With DD-r2SCAN, we obtain for a Be dopant on a Si site (Be_Si) in 3C-silicon carbide (space group F-43m, cubic) (net spin 1 μB at charge -1 and 0 μB at charge -2) a mass-weighted lattice relaxation ΔQ between the -1 and -2 charge states of 1.21 amu^½ Å and a maximum displacement of any atom between the q = -1 and q = -2 geometries of 0.27 angstrom.